Computed values

formula; case; theory; result
the second transition state in the aqueous cleavage of the Ge-H bond of Ge(SiH3)2(OH)-H (a cluster model of SiGe) by HF; "3 further explicit waters, etchant at 1 mol/L, associative path; at this point: Ge-H breaks and 4 H transfers"; B3LYP-D4/C-PCM; "length of the Ge–H bond to the leaving group 1.849 Å; imag. freq. (abs. value) 901 1/cm"
gaseous GeHBr; name: bromogermylene; ωB97X-D3(BJ); "interatomic distance d(Ge-H) 1.589 Å; interatomic distance d(Ge-Br) 2.325 Å; bromine–germanium–hydrogen angle 94 degrees"
gaseous GeH3(CF3)⁺; doublet, cation of: (trifluoromethyl)germane; ωB97X-D3(BJ); "central atom–ligand distance d(Ge–H) 1.518 Å; interatomic distance d(Ge-C) 2.458 Å; carbon–germanium–hydrogen angle 95 degrees; angle subtended at Ge by two H atoms 119 degrees"
gaseous GeH3Br; -; PBE0-D3(BJ); "interatomic distance between the central germanium atom and the hydrogen atom of the ligand 1.523 Å; interatomic distance between the central germanium atom and the bromine atom of the ligand 2.306 Å; q(Ge) of the central atom, IAO 0.51 e; Bader partial charge on the Ge centre 1.46 e"
gaseous GeH2(NMe2)2⁺; doublet, cation of: bis(dimethylamino)germane; ωB97X-D3(BJ); "central atom–ligand distance d(Ge–H) 1.525 Å; shortest distance from the central germanium atom to a ligand nitrogen atom 1.770 Å; longest centre–ligand distance r_max(Ge–N) 2.002 Å; angle subtended at Ge by two H atoms 119 degrees; smallest H–Ge–N bond angle 99 degrees; widest angle at germanium between Ge–H and Ge–N bonds 115 degrees"
GeH(GeH3)F–H species in the aqueous phase; before any attack on the bond shown by the dash; B3LYP-D4/C-PCM; length of the Ge–H bond to the leaving group 1.540 Å
gaseous GeH2(py); py: pyridine; PBE0-D3(BJ); "interatomic distance between the central germanium atom and the hydrogen atom of the ligand 1.593 Å; interatomic distance between the central germanium atom and the nitrogen atom of the ligand 2.130 Å; q(Ge) of the central atom, IAO -0.03 e; Bader partial charge on the Ge centre 0.75 e"
intermediate in the aqueous cleavage of the Ge-H bond of Ge(GeH3)(OH)2-H (a cluster model of germanium) by HF2⁻; "3 further explicit waters, etchant at 1 mol/L, associative path; at this point: adduct"; B3LYP-D4/C-PCM; "length of the Ge–H bond to the leaving group 1.539 Å; new Ge–F bond length 2.000 Å; new bond–leaving group bond angle 91 degrees"
transition state in the aqueous oxidation of the Ge-H bond of GeH2(GeH3)-H (a cluster model of germanium) by peracetic acid; "3 further explicit waters, etchant at 1 mol/L, one-step oxidation; at this point: Ge-O forms, H-O forms, Ge-H breaks, O-O breaks and 2 H transfers"; B3LYP-D4/C-PCM; "length of the Ge–H bond to the leaving group 1.634 Å; imag. freq. (abs. value) 796 1/cm; forming Ge–O bond distance 2.976 Å; angle θ between the incipient bond and the bond to the leaving group (LG) 10 degrees"